Computed values

Bi$_{2}$Se$_{3}$, 2D slab, in-plane ε$_{xx}$ = ε$_{yy}$ = +3%
functional: LDA
min. optical phonon freq. at Γ (imag. as negative): 41.16 cm-1